Calculated properties

compound; theory; remark; result
a-Sc0.6Y0.4O1.5/GaN interface; r²SCAN with hybrid band edges; "a learned potential made the glass; this method failed a lab check: barrier for electrons"; electron tunneling barrier 1.494 eV
a-Zn0.9Y0.1O1.05/InAlAs2 interface; r²SCAN with hybrid band edges; "a learned potential made the glass; this method failed its lab check"; "electron tunneling barrier -0.605 eV; hole tunneling barrier 2.457 eV"
Er(0001) deposited on Ba2ZrO4(001); r²SCAN+rVV10 with HSE06 band edges; "this method failed a lab check: a barrier's change between two metals on one substrate; 4f levels left out"; "φBn 0.29 eV; φBp 4.32 eV"
TiRe/ZnO(0001); r²SCAN with HSE06 band edges; this method failed its lab check; "φBn -0.61 eV; φBp 3.11 eV"
a-B0.6Si0.4O1.7/GaN interface; r²SCAN with hybrid band edges; "a learned potential made the glass; this method failed a lab check: barrier for electrons"; electron tunneling barrier 4.681 eV
a-Hf0.6Ga0.4O1.1N0.47/InAs interface; r²SCAN with hybrid band edges; "a learned potential made the glass; this method failed its lab check"; "electron tunneling barrier 2.552 eV; hole tunneling barrier 1.527 eV"
C2/m Sr2Ru3O10(100) on C2/m AlWO4(20-1); r²SCAN+rVV10 with HSE06 band edges; this method failed a lab check: a barrier's change between two metals on one substrate; "φBn 0.32 eV; φBp 2.01 eV"
Sc3RuC4 on AlP(110); r²SCAN with HSE06 band edges; this method failed its lab check; "φBn 0.51 eV; φBp 1.75 eV"